Relaxed structures from a DFT study of S on Rh's site at the 1/2⟨110⟩ edge dislocation in Rh (Fm-3m)

They can include metastable forms and reference structures, such as a clean host or a free molecule. Learned potentials proposed many of the starting structures, and made any amorphous part.

The defect in the dipole's cell (Rh743S), relaxed in PBEsol with the first 496 atoms held:
744
Lattice="41.6992 0 0 0.0692 26.1953 2.3156 0 0 9.2623" pbc="T T T"
Rh 36.153 1.019 0.745
Rh 14 1.176 0.719
Rh 38.925 1.153 0.724
Rh 0.006 1.285 0.7
Rh 11.214 1.309 0.691
Rh 2.791 1.379 0.671
Rh 5.601 1.407 0.656
Rh 8.422 1.389 0.664
Rh 22.491 7.32 0.716
Rh 25.157 7.276 0.715
Rh 27.825 7.275 0.715
Rh 30.493 7.317 0.715
Rh 19.832 7.403 0.717
Rh 33.156 7.396 0.716
Rh 17.188 7.516 0.725
Rh 35.806 7.503 0.72
Rh 38.43 7.634 0.739
Rh 30.628 0.792 0.788
Rh 33.389 0.894 0.767
Rh 14.578 7.658 0.751
Rh 12.017 7.824 0.811
Rh 41.007 7.792 0.788
Rh 1.848 7.905 0.868
Rh 4.384 7.889 0.949
Rh 9.481 7.899 0.9
Rh 6.939 7.875 0.963
Rh 7.033 3.547 1.344
Rh 12.718 3.399 1.441
Rh 1.308 3.503 1.411
Rh 9.903 3.521 1.391
Rh 4.162 3.551 1.354
Rh 26.478 2.904 1.532
Rh 29.216 2.93 1.529
Rh 31.953 3.004 1.519
Rh 18.252 3.119 1.499
Rh 34.696 3.109 1.502
Rh 37.447 3.234 1.481
Rh 15.493 3.253 1.474
Rh 40.213 3.371 1.452
Rh 29.138 9.481 1.477
Rh 31.776 9.541 1.483
Rh 34.407 9.638 1.492
Rh 15.987 9.783 1.515
Rh 37.022 9.764 1.509
Rh 13.395 9.936 1.548
Rh 39.62 9.91 1.537
Rh 34.248 16.243 1.51
Rh 36.844 16.389 1.54
Rh 0.509 10.043 1.577
Rh 3.093 10.103 1.615
Rh 5.663 10.103 1.632
Rh 8.229 10.099 1.623
Rh 10.809 10.058 1.59
Rh 39.457 16.518 1.558
Rh 0.388 16.619 1.567
Rh 10.941 16.633 1.568
Rh 3.026 16.684 1.574
Rh 5.665 16.708 1.577
Rh 8.304 16.691 1.575
Rh 5.607 5.671 1.94
Rh 2.731 5.662 2.002
Rh 8.459 5.662 1.965
Rh 11.401 5.601 2.108
Rh 16.992 5.339 2.244
Rh 35.967 5.327 2.25
Rh 14.24 5.472 2.208
Rh 38.702 5.452 2.223
Rh 41.498 5.583 2.156
Rh 7.062 25.436 2.25
Rh 22.426 5.138 2.272
Rh 25.132 5.09 2.277
Rh 27.836 5.09 2.277
Rh 30.541 5.136 2.273
Rh 19.714 5.225 2.262
Rh 33.25 5.219 2.264
Rh 33.052 11.78 2.257
Rh 35.662 11.901 2.276
Rh 38.263 12.043 2.299
Rh 12.157 12.201 2.336
Rh 40.862 12.181 2.328
Rh 35.438 18.519 2.309
Rh 38.056 18.652 2.33
Rh 1.667 18.846 2.336
Rh 40.704 18.763 2.335
Rh 4.334 18.893 2.336
Rh 7.002 18.897 2.336
Rh 9.669 18.858 2.336
Rh 34.92 25 2.33
Rh 37.693 25.135 2.309
Rh 12.598 25.284 2.283
Rh 40.458 25.262 2.287
Rh 1.52 25.368 2.266
Rh 4.286 25.429 2.251
Rh 9.834 25.385 2.261
Rh 1.765 12.274 2.36
Rh 4.365 12.309 2.383
Rh 6.959 12.308 2.386
Rh 9.555 12.281 2.368
Rh 32.139 24.871 2.355
Rh 15.391 1.105 3.046
Rh 37.538 1.086 3.05
Rh 12.607 1.247 3.021
Rh 40.314 1.221 3.028
Rh 1.398 1.339 3
Rh 4.191 1.401 2.976
Rh 7.014 1.404 2.972
Rh 9.82 1.358 2.991
Rh 23.824 7.293 3.031
Rh 26.491 7.27 3.03
Rh 29.16 7.291 3.031
Rh 21.16 7.357 3.032
Rh 31.826 7.352 3.031
Rh 34.484 7.447 3.033
Rh 18.507 7.456 3.035
Rh 15.878 7.583 3.05
Rh 37.122 7.566 3.042
Rh 34.305 14.039 3.05
Rh 32.009 0.839 3.093
Rh 34.77 0.955 3.071
Rh 13.291 7.742 3.093
Rh 39.725 7.71 3.074
Rh 0.58 7.864 3.14
Rh 36.904 14.182 3.078
Rh 39.507 14.319 3.099
Rh 0.423 14.427 3.116
Rh 10.9 14.44 3.12
Rh 3.044 14.491 3.131
Rh 5.663 14.512 3.139
Rh 8.281 14.496 3.134
Rh 36.52 20.767 3.131
Rh 39.245 20.887 3.111
Rh 0.26 20.987 3.099
Rh 11.084 21.003 3.098
Rh 2.967 21.057 3.092
Rh 5.671 21.086 3.089
Rh 8.376 21.067 3.091
Rh 3.115 7.908 3.229
Rh 10.748 7.88 3.169
Rh 33.753 20.635 3.176
Rh 5.66 7.875 3.282
Rh 8.213 7.888 3.255
Rh 2.727 3.541 3.696
Rh 5.598 3.55 3.658
Rh 8.47 3.543 3.677
Rh 11.318 3.47 3.736
Rh 25.108 2.911 3.847
Rh 27.847 2.91 3.847
Rh 30.584 2.962 3.841
Rh 19.627 3.06 3.824
Rh 33.324 3.054 3.827
Rh 16.875 3.184 3.803
Rh 36.07 3.17 3.808
Rh 14.108 3.325 3.774
Rh 38.828 3.302 3.783
Rh 41.604 3.441 3.75
Rh 30.457 9.506 3.795
Rh 33.093 9.586 3.803
Rh 35.717 9.698 3.815
Rh 38.323 9.835 3.837
Rh 14.689 9.859 3.846
Rh 35.545 16.317 3.842
Rh 1.567 23.199 3.843
Rh 9.782 23.215 3.841
Rh 4.304 23.256 3.836
Rh 7.043 23.263 3.835
Rh 12.102 10.006 3.884
Rh 40.914 9.983 3.872
Rh 1.802 10.084 3.913
Rh 4.38 10.106 3.942
Rh 6.945 10.101 3.946
Rh 9.517 10.087 3.924
Rh 38.149 16.457 3.866
Rh 12.256 16.589 3.879
Rh 40.77 16.573 3.879
Rh 1.706 16.656 3.886
Rh 4.346 16.701 3.892
Rh 6.985 16.704 3.892
Rh 9.623 16.667 3.887
Rh 35.018 22.852 3.903
Rh 37.778 22.985 3.877
Rh 12.524 23.124 3.856
Rh 40.526 23.104 3.858
Rh 9.921 5.642 4.338
Rh 4.181 5.672 4.271
Rh 7.027 5.668 4.258
Rh 1.252 5.631 4.398
Rh 15.623 5.404 4.545
Rh 12.839 5.542 4.488
Rh 40.089 5.519 4.515
Rh 23.779 5.109 4.591
Rh 26.484 5.084 4.593
Rh 29.188 5.107 4.591
Rh 21.071 5.178 4.583
Rh 31.895 5.173 4.585
Rh 18.355 5.279 4.57
Rh 34.607 5.27 4.573
Rh 37.33 5.388 4.554
Rh 31.743 11.733 4.564
Rh 34.359 11.836 4.581
Rh 36.964 11.971 4.602
Rh 13.456 12.138 4.636
Rh 39.562 12.115 4.629
Rh 34.145 18.441 4.602
Rh 36.742 18.589 4.638
Rh 39.378 18.711 4.65
Rh 36.308 25.068 4.635
Rh 13.981 25.221 4.61
Rh 39.076 25.2 4.614
Rh 0.14 25.319 4.592
Rh 11.216 25.34 4.587
Rh 2.901 25.405 4.573
Rh 5.673 25.44 4.565
Rh 8.449 25.417 4.569
Rh 0.464 12.235 4.659
Rh 10.856 12.248 4.668
Rh 3.066 12.298 4.689
Rh 5.662 12.311 4.703
Rh 8.256 12.3 4.695
Rh 0.334 18.808 4.651
Rh 11.001 18.823 4.651
Rh 3 18.874 4.652
Rh 5.669 18.9 4.652
Rh 8.336 18.883 4.652
Rh 33.53 24.933 4.658
Rh 0.006 1.285 5.331
Rh 11.214 1.309 5.322
Rh 2.791 1.379 5.302
Rh 5.601 1.407 5.287
Rh 8.422 1.389 5.295
Rh 22.491 7.32 5.347
Rh 25.157 7.276 5.346
Rh 27.825 7.275 5.346
Rh 30.493 7.317 5.347
Rh 19.832 7.403 5.348
Rh 33.156 7.396 5.347
Rh 30.628 0.792 5.419
Rh 33.389 0.894 5.398
Rh 36.153 1.019 5.376
Rh 14 1.176 5.35
Rh 38.925 1.153 5.355
Rh 17.188 7.516 5.356
Rh 35.806 7.503 5.351
Rh 38.43 7.634 5.37
Rh 14.578 7.658 5.382
Rh 12.017 7.824 5.443
Rh 41.007 7.792 5.419
Rh 33.005 13.975 5.351
Rh 35.604 14.11 5.38
Rh 38.204 14.253 5.405
Rh 12.208 14.394 5.427
Rh 40.813 14.378 5.423
Rh 1.733 14.465 5.44
Rh 9.59 14.474 5.443
Rh 37.885 20.829 5.435
Rh 40.603 20.94 5.42
Rh 1.614 21.026 5.41
Rh 9.729 21.04 5.409
Rh 4.32 21.077 5.406
Rh 7.023 21.083 5.405
Rh 1.848 7.905 5.5
Rh 9.481 7.899 5.531
Rh 4.354 14.506 5.452
Rh 6.972 14.509 5.454
Rh 35.145 20.702 5.464
Rh 4.384 7.889 5.58
Rh 6.939 7.875 5.594
Rh 1.308 3.503 6.042
Rh 7.033 3.547 5.975
Rh 9.903 3.521 6.022
Rh 4.162 3.551 5.985
Rh 18.252 3.119 6.13
Rh 34.696 3.109 6.133
Rh 37.447 3.234 6.112
Rh 15.493 3.252 6.105
Rh 12.718 3.399 6.072
Rh 40.213 3.371 6.083
Rh 29.138 9.481 6.108
Rh 31.776 9.541 6.114
Rh 34.407 9.638 6.123
Rh 15.987 9.783 6.147
Rh 37.022 9.764 6.14
Rh 34.248 16.243 6.141
Rh 5.673 23.266 6.15
Rh 26.478 2.904 6.163
Rh 29.216 2.93 6.161
Rh 31.953 3.004 6.15
Rh 13.395 9.936 6.179
Rh 39.62 9.91 6.169
Rh 0.509 10.043 6.208
Rh 3.093 10.103 6.246
Rh 10.809 10.058 6.221
Rh 36.844 16.389 6.171
Rh 39.457 16.518 6.189
Rh 0.388 16.619 6.198
Rh 10.941 16.633 6.199
Rh 3.026 16.684 6.205
Rh 5.665 16.708 6.208
Rh 8.304 16.691 6.206
Rh 33.633 22.782 6.235
Rh 36.4 22.92 6.205
Rh 39.153 23.047 6.183
Rh 0.198 23.155 6.166
Rh 2.935 23.233 6.154
Rh 8.413 23.245 6.153
Rh 11.152 23.174 6.163
Rh 5.663 10.103 6.263
Rh 8.229 10.099 6.254
Rh 2.731 5.662 6.633
Rh 5.607 5.671 6.571
Rh 8.459 5.662 6.597
Rh 11.401 5.601 6.739
Rh 14.24 5.472 6.839
Rh 41.498 5.583 6.787
Rh 22.426 5.138 6.903
Rh 25.132 5.09 6.908
Rh 27.836 5.09 6.908
Rh 30.541 5.136 6.904
Rh 19.714 5.225 6.893
Rh 33.25 5.219 6.895
Rh 16.992 5.339 6.875
Rh 35.967 5.327 6.881
Rh 38.702 5.452 6.854
Rh 33.052 11.78 6.888
Rh 35.662 11.901 6.907
Rh 38.263 12.043 6.93
Rh 35.438 18.519 6.94
Rh 37.693 25.135 6.94
Rh 12.598 25.284 6.914
Rh 40.458 25.262 6.919
Rh 1.52 25.368 6.897
Rh 4.286 25.429 6.883
Rh 7.062 25.436 6.881
Rh 9.834 25.385 6.892
Rh 12.157 12.201 6.967
Rh 40.862 12.181 6.959
Rh 1.765 12.274 6.991
Rh 4.365 12.309 7.014
Rh 6.959 12.308 7.017
Rh 9.555 12.281 6.999
Rh 38.056 18.652 6.961
Rh 1.667 18.846 6.967
Rh 40.704 18.763 6.967
Rh 4.334 18.893 6.967
Rh 7.002 18.897 6.967
Rh 9.669 18.858 6.967
Rh 32.139 24.871 6.986
Rh 34.92 25 6.961
Rh 1.398 1.339 7.631
Rh 4.191 1.401 7.607
Rh 7.014 1.404 7.603
Rh 9.82 1.358 7.622
Rh 32.009 0.839 7.724
Rh 34.77 0.955 7.702
Rh 15.391 1.105 7.677
Rh 37.538 1.086 7.681
Rh 12.607 1.247 7.652
Rh 40.314 1.221 7.659
Rh 23.824 7.293 7.662
Rh 26.491 7.27 7.661
Rh 29.16 7.291 7.662
Rh 21.16 7.357 7.663
Rh 31.826 7.352 7.662
Rh 34.484 7.447 7.663
Rh 18.507 7.456 7.666
Rh 15.878 7.583 7.681
Rh 37.122 7.566 7.673
Rh 13.291 7.742 7.723
Rh 39.725 7.71 7.705
Rh 34.305 14.039 7.682
Rh 36.904 14.182 7.709
Rh 39.507 14.319 7.73
Rh 0.423 14.427 7.747
Rh 39.245 20.887 7.742
Rh 0.26 20.987 7.73
Rh 11.084 21.003 7.729
Rh 2.967 21.057 7.723
Rh 5.671 21.086 7.721
Rh 8.376 21.067 7.722
Rh 0.58 7.864 7.771
Rh 10.748 7.88 7.8
Rh 10.9 14.44 7.751
Rh 3.044 14.491 7.762
Rh 5.663 14.512 7.77
Rh 8.281 14.496 7.765
Rh 33.753 20.635 7.808
Rh 36.52 20.767 7.763
Rh 3.115 7.909 7.86
Rh 5.66 7.875 7.913
Rh 8.213 7.888 7.885
Rh 2.727 3.541 8.327
Rh 5.598 3.55 8.288
Rh 8.47 3.543 8.308
Rh 16.874 3.183 8.434
Rh 36.07 3.17 8.439
Rh 14.108 3.325 8.405
Rh 38.828 3.302 8.414
Rh 41.604 3.441 8.381
Rh 11.318 3.469 8.366
Rh 30.457 9.506 8.426
Rh 33.093 9.586 8.434
Rh 35.717 9.698 8.446
Rh 25.108 2.911 8.478
Rh 27.847 2.91 8.478
Rh 30.584 2.962 8.472
Rh 19.627 3.06 8.455
Rh 33.324 3.054 8.457
Rh 38.323 9.835 8.468
Rh 14.689 9.859 8.477
Rh 12.102 10.006 8.515
Rh 40.914 9.983 8.503
Rh 1.802 10.084 8.544
Rh 35.545 16.317 8.473
Rh 38.149 16.457 8.497
Rh 12.256 16.589 8.51
Rh 40.77 16.573 8.51
Rh 1.706 16.656 8.517
Rh 4.346 16.701 8.523
Rh 6.985 16.704 8.523
Rh 9.623 16.667 8.518
Rh 35.018 22.852 8.534
Rh 37.778 22.985 8.508
Rh 12.524 23.124 8.487
Rh 40.526 23.104 8.489
Rh 1.567 23.199 8.474
Rh 9.782 23.215 8.472
Rh 4.304 23.256 8.467
Rh 7.043 23.263 8.466
Rh 4.38 10.106 8.573
Rh 6.945 10.101 8.577
Rh 9.517 10.087 8.555
Rh 4.181 5.672 8.902
Rh 7.027 5.668 8.889
Rh 1.251 5.631 9.029
Rh 9.921 5.642 8.969
Rh 12.839 5.542 9.119
Rh 40.089 5.519 9.145
Rh 23.779 5.109 9.221
Rh 26.484 5.084 9.224
Rh 29.188 5.107 9.222
Rh 21.071 5.178 9.214
Rh 31.895 5.173 9.216
Rh 18.355 5.279 9.201
Rh 34.607 5.27 9.204
Rh 15.623 5.404 9.176
Rh 37.33 5.388 9.185
Rh 31.743 11.733 9.195
Rh 34.359 11.836 9.212
Rh 36.964 11.971 9.233
Rh 34.145 18.441 9.233
Rh 13.981 25.221 9.241
Rh 39.076 25.2 9.245
Rh 0.14 25.319 9.223
Rh 11.216 25.34 9.218
Rh 2.901 25.405 9.204
Rh 5.673 25.44 9.196
Rh 8.449 25.417 9.2
Rh 13.456 12.138 9.266
Rh 39.562 12.115 9.259
Rh 0.464 12.235 9.29
Rh 10.856 12.248 9.299
Rh 3.066 12.298 9.32
Rh 5.662 12.311 9.334
Rh 8.256 12.3 9.326
Rh 36.742 18.589 9.269
Rh 39.378 18.711 9.28
Rh 0.334 18.808 9.282
Rh 11.001 18.823 9.282
Rh 3 18.874 9.282
Rh 5.669 18.9 9.283
Rh 8.336 18.883 9.282
Rh 33.53 24.933 9.288
Rh 36.308 25.068 9.266
Rh 33.005 13.975 9.982
Rh 35.604 14.11 10.011
Rh 38.204 14.253 10.035
Rh 1.614 21.026 10.041
Rh 9.729 21.04 10.04
Rh 4.32 21.078 10.036
Rh 7.023 21.083 10.036
Rh 12.208 14.394 10.057
Rh 40.813 14.378 10.054
Rh 1.733 14.465 10.071
Rh 4.354 14.506 10.083
Rh 6.972 14.509 10.085
Rh 9.59 14.474 10.074
Rh 35.145 20.702 10.095
Rh 37.885 20.829 10.066
Rh 40.603 20.94 10.051
Rh 36.4 22.92 10.836
Rh 39.153 23.047 10.813
Rh 0.198 23.155 10.796
Rh 2.935 23.233 10.785
Rh 8.413 23.245 10.784
Rh 11.152 23.174 10.794
Rh 5.673 23.266 10.781
Rh 33.633 22.782 10.866
Rh 16.778 1.036 0.742
Rh 25.082 0.736 0.794
Rh 27.863 0.74 0.798
Rh 22.315 0.792 0.783
Rh 19.552 0.9 0.761
Rh 23.92 16.035 1.443
Rh 29.066 16.068 1.43
Rh 23.739 2.931 1.527
Rh 20.999 3.007 1.516
Rh 21.222 9.541 1.487
Rh 23.86 9.48 1.478
Rh 26.499 9.462 1.474
Rh 18.595 9.647 1.496
Rh 21.373 16.072 1.496
Rh 31.654 16.119 1.468
Rh 18.797 16.27 1.528
Rh 16.193 16.41 1.551
Rh 13.576 16.538 1.562
S 22.762 18.709 1.917
Rh 25.107 18.278 2.076
Rh 27.738 18.285 2.079
Rh 22.573 11.695 2.245
Rh 25.193 11.657 2.232
Rh 27.812 11.663 2.231
Rh 30.432 11.7 2.241
Rh 30.301 18.265 2.163
Rh 19.955 11.778 2.265
Rh 17.349 11.914 2.283
Rh 14.754 12.066 2.307
Rh 20.319 18.378 2.319
Rh 32.855 18.362 2.253
Rh 17.651 18.54 2.326
Rh 15.006 18.669 2.337
Rh 12.34 18.779 2.337
Rh 20.935 24.87 2.349
Rh 18.141 25.017 2.328
Rh 15.366 25.155 2.305
Rh 23.721 24.782 2.374
Rh 26.552 24.773 2.39
Rh 29.356 24.786 2.377
Rh 21.31 13.915 3.031
Rh 23.908 13.86 2.998
Rh 26.501 13.86 2.981
Rh 29.098 13.872 2.991
Rh 31.703 13.927 3.019
Rh 26.47 0.727 3.111
Rh 20.933 0.842 3.087
Rh 23.698 0.757 3.105
Rh 29.248 0.76 3.11
Rh 18.17 0.962 3.066
Rh 18.712 14.048 3.058
Rh 16.119 14.203 3.086
Rh 13.515 14.34 3.104
Rh 16.523 20.782 3.131
Rh 13.8 20.903 3.11
Rh 19.262 20.646 3.178
Rh 22.166 20.429 3.289
Rh 30.886 20.529 3.29
Rh 25.149 20.513 3.411
Rh 27.965 20.496 3.395
Rh 25.201 16.07 3.738
Rh 27.777 16.068 3.732
Rh 22.37 2.964 3.838
Rh 22.54 9.506 3.798
Rh 25.18 9.465 3.792
Rh 27.819 9.467 3.79
Rh 19.906 9.589 3.808
Rh 17.288 9.712 3.821
Rh 22.639 16.063 3.785
Rh 30.36 16.081 3.762
Rh 20.071 16.162 3.822
Rh 32.95 16.174 3.804
Rh 17.486 16.337 3.853
Rh 14.882 16.476 3.873
Rh 20.831 22.699 3.924
Rh 32.24 22.715 3.935
Rh 18.035 22.866 3.902
Rh 15.271 23.004 3.876
Rh 23.643 22.606 3.973
Rh 26.562 22.629 4.015
Rh 29.417 22.625 3.982
Rh 23.889 18.29 4.379
Rh 26.482 18.297 4.375
Rh 29.043 18.261 4.431
Rh 26.503 11.656 4.543
Rh 29.122 11.675 4.55
Rh 31.585 18.294 4.528
Rh 21.264 11.728 4.571
Rh 23.885 11.671 4.551
Rh 18.651 11.844 4.588
Rh 16.052 11.991 4.61
Rh 21.395 18.225 4.636
Rh 18.893 18.456 4.624
Rh 19.542 24.936 4.65
Rh 16.754 25.084 4.631
Rh 16.298 18.604 4.654
Rh 13.66 18.727 4.653
Rh 22.327 24.815 4.678
Rh 25.124 24.761 4.694
Rh 27.96 24.771 4.703
Rh 30.75 24.822 4.683
Rh 22.611 13.875 5.333
Rh 25.208 13.859 5.301
Rh 27.801 13.859 5.297
Rh 30.402 13.89 5.318
Rh 25.086 0.738 5.426
Rh 27.861 0.738 5.427
Rh 22.315 0.793 5.413
Rh 19.551 0.901 5.393
Rh 16.781 1.034 5.371
Rh 20.01 13.974 5.363
Rh 17.416 14.129 5.39
Rh 14.818 14.274 5.411
Rh 15.156 20.847 5.436
Rh 12.44 20.958 5.419
Rh 20.711 20.566 5.532
Rh 32.338 20.574 5.535
Rh 17.891 20.715 5.466
Rh 23.669 20.507 5.702
Rh 26.549 20.505 5.716
Rh 29.409 20.503 5.675
Rh 26.504 16.065 6.047
Rh 20.999 3.007 6.147
Rh 21.223 9.542 6.119
Rh 23.86 9.48 6.11
Rh 26.499 9.461 6.105
Rh 18.595 9.647 6.129
Rh 21.361 16.098 6.134
Rh 23.94 16.067 6.071
Rh 29.074 16.065 6.059
Rh 31.659 16.116 6.098
Rh 23.739 2.93 6.159
Rh 18.78 16.257 6.16
Rh 16.187 16.409 6.183
Rh 13.572 16.536 6.193
Rh 19.425 22.789 6.225
Rh 16.651 22.938 6.202
Rh 13.896 23.067 6.181
Rh 25.107 22.622 6.311
Rh 27.986 22.622 6.322
Rh 22.227 22.652 6.267
Rh 30.835 22.657 6.272
Rh 25.234 18.31 6.663
Rh 27.786 18.283 6.708
Rh 22.7 18.257 6.806
Rh 30.323 18.26 6.797
Rh 22.575 11.7 6.873
Rh 25.196 11.659 6.861
Rh 27.813 11.659 6.861
Rh 30.432 11.698 6.872
Rh 19.956 11.782 6.895
Rh 17.352 11.918 6.915
Rh 14.755 12.067 6.939
Rh 20.177 18.371 6.941
Rh 32.864 18.36 6.884
Rh 15.366 25.155 6.936
Rh 17.606 18.536 6.963
Rh 14.982 18.67 6.967
Rh 12.333 18.779 6.968
Rh 23.724 24.787 7.001
Rh 26.541 24.762 7.016
Rh 29.357 24.787 7.01
Rh 20.931 24.875 6.977
Rh 18.146 25.013 6.956
Rh 23.913 13.863 7.627
Rh 26.508 13.855 7.609
Rh 29.102 13.868 7.621
Rh 26.474 0.732 7.744
Rh 20.934 0.843 7.719
Rh 23.698 0.758 7.737
Rh 29.248 0.759 7.74
Rh 18.166 0.967 7.699
Rh 21.309 13.917 7.666
Rh 31.704 13.925 7.65
Rh 18.713 14.052 7.692
Rh 16.118 14.204 7.717
Rh 13.515 14.34 7.735
Rh 13.797 20.906 7.744
Rh 19.276 20.65 7.799
Rh 16.518 20.786 7.764
Rh 22.177 20.539 7.933
Rh 30.877 20.53 7.925
Rh 25.133 20.514 8.015
Rh 27.966 20.5 8.027
Rh 22.541 9.506 8.428
Rh 25.181 9.466 8.422
Rh 27.818 9.468 8.422
Rh 19.905 9.589 8.438
Rh 22.66 16.062 8.412
Rh 25.234 16.054 8.37
Rh 27.792 16.063 8.367
Rh 30.366 16.081 8.394
Rh 32.953 16.173 8.436
Rh 22.369 2.964 8.47
Rh 17.289 9.714 8.452
Rh 20.077 16.177 8.463
Rh 17.493 16.338 8.493
Rh 14.885 16.477 8.505
Rh 18.035 22.869 8.53
Rh 15.272 23.005 8.507
Rh 23.664 22.644 8.598
Rh 26.547 22.627 8.643
Rh 29.416 22.628 8.617
Rh 20.821 22.721 8.562
Rh 32.24 22.714 8.565
Rh 24.011 18.257 8.974
Rh 26.512 18.296 8.998
Rh 29.057 18.266 9.066
Rh 21.265 11.722 9.201
Rh 23.884 11.666 9.182
Rh 26.5 11.664 9.177
Rh 29.121 11.677 9.182
Rh 18.655 11.854 9.222
Rh 16.053 11.993 9.242
Rh 21.502 18.287 9.243
Rh 31.593 18.295 9.161
Rh 18.929 18.461 9.262
Rh 16.311 18.606 9.283
Rh 13.666 18.728 9.284
Rh 22.325 24.82 9.308
Rh 25.13 24.77 9.33
Rh 27.954 24.77 9.331
Rh 30.75 24.822 9.314
Rh 19.536 24.944 9.283
Rh 16.754 25.086 9.263
Rh 25.209 13.852 9.932
Rh 27.801 13.863 9.931
Rh 22.61 13.875 9.958
Rh 30.4 13.892 9.951
Rh 20.009 13.97 9.991
Rh 17.417 14.132 10.022
Rh 14.819 14.275 10.042
Rh 20.611 20.591 10.125
Rh 17.887 20.718 10.095
Rh 15.158 20.847 10.068
Rh 12.438 20.957 10.051
Rh 32.341 20.575 10.165
Rh 23.746 20.542 10.27
Rh 26.549 20.504 10.349
Rh 29.404 20.507 10.311
Rh 26.491 16.073 10.678
Rh 16.651 22.939 10.834
Rh 13.896 23.066 10.812
Rh 22.231 22.656 10.891
Rh 30.837 22.658 10.903
Rh 19.425 22.8 10.869
Rh 25.126 22.642 10.97
Rh 27.982 22.624 10.95
